DFT results

AuSn4Sb3 [#31] | DFT-HSE06 | density of states N(E) averaged over approximately EF ± 0.4 eV 0.090 states/eV per atom
Ta2Nb2CN [#156] | PET-MAD-S 1.6 (machine-learned potential) | bulk modulus B0 228 GPa
L21 NbRu2Al, As replacing Al, 1 out of 8 | DFT-r2SCAN | a-axis lattice constant 6.153 angstrom | average distance from the dopant site to its 8 nearest neighbors 2.661 angstrom | relative change in volume per atom -0.107 %
HfTaVC2 [R3m], (11-20) surface, 7.8 Å film | DFT-r2SCAN | mean nearest-neighbour (NN) spacing 2.056 angstrom | extent of the slab's atomic coordinates along the surface normal 6.367 angstrom | min. internuclear distance 1.923 angstrom
FeRuPd6Ni4 [#12] | DFT-r2SCAN | mean bond length at the Fe site for 12-fold coordination 2.658 angstrom | mean bond length at the Ru site for 12-fold coordination 2.662 angstrom
ordered Si0.5Ge0.5 [#146], neutral Ge-on-Si antisite (next to 2 Ge and 2 Si), in the germanium-rich limit, using a cell of 32 atoms | DFT-r2SCAN | defect formation energy 0.36 eV
Y8InSn5 [#82], neutral Y monovacancy (site 2 of 2), vs. pure elements, 28 atoms/cell | DFT-r2SCAN | defect formation energy 3.05 eV
Ti2Sn [P63/mmc] | TM | density of states N(E) averaged over approximately EF ± 0.4 eV 0.880 states/eV per atom
Ca3Cu2O4Br2 [#139], neutral Ca self-interstitial, vs. pure elements, 33 atoms/cell | r²SCAN+D3(BJ) | defect formation energy -0.26 eV
SnSi3CGe3 (010) surface [#38], 16.5 Å thick film | DFT-r2SCAN (remark: doubtful: it includes the strain energy of another functional's geometry) | surface formation energy 0.43 J/m2
Sr4YSe5 [#87], Zr replacing Sr, 1 out of 16 | DFT-PBEsol | substitution energy E_sub 2.41 eV
Pd4Te (010) surface [#43], 13.2 Å thick film | TM | vacuum work function 4.64 eV
CdAl2S3Se [#1] | r²SCANh | theoretical largest energy gap near the Fermi level 3.671 eV | theoretical E_LUMO − E_HOMO 3.671 eV
MgHfAl2 [#123], Ag replacing Mg, 1 out of 8 | PET-OMat-S (machine-learned potential) | substitution energy E_sub -0.18 eV
ordered Hf1.5Zr0.5Pt2GaBi [#5] | PET-OMAD-S (machine-learned potential) | volume per atom 20.7 Å^3/atom
ordered Mg3In0.75Ga0.25 [#123], neutral In-on-Mg antisite (site 5 of 5), vs. pure elements, 32 atoms/cell | TM (remark: doubtful: it includes the strain energy of another functional's geometry) | defect formation energy -0.09 eV